At the r2SCAN meta-GGA level, a (100)-oriented Ag2TeS surface (Cmc2_1, no. 36) (11.1 Å thin film) shows a surface energy of 0.30 J/m².

At the r2SCAN meta-GGA level, the (100) surface of SrAgZn2In (Imm2) (4.3 Å film) shows a mean distance to the nearest neighbour of 2.741 Å, a distance between the film's outermost nuclei of 3.140 Å and a shortest distance between two atoms of 2.584 Å.

According to TM, the neutral S_Cl defect (next to 2 Gd) in Gd2SCl4 (C2/c, no. 15) (28-atom host supercell, chemical potentials taken from the elemental phases) (remark: doubtful: it includes the strain energy of another functional's geometry) has a defect formation energy of 2.62 eV.

According to vdW-DF-cx, La3AuAg3 (Imm2) has a calculated band gap of 0.00 eV.

At the HSE06 hybrid DFT level, the (11-20) surface of KBiSe2 (R3m) (6.3 Å film) shows a surface energy of 0.41 J/m².

At the r2SCAN meta-GGA level, SiGeC2 (Pmn21) shows a mean electron mass of 0.36 electron masses.

According to LAK, Pt substituting for Ni in NiAlS2 (I-42d) (25% Pt) has a net spin moment of the cell of 4 μB.

According to r2SCAN meta-GGA, the Mn_Zn defect in Cd3ZnS3Te (P3m1, no. 156) (sublattice concentration 1/4) has a lattice constant a of 4.192 Å, a lattice constant c of 13.81 Å, a mean distance from the doped site to its 4 nearest neighbours of 2.511 Å and a change in volume per atom of 0.566 %.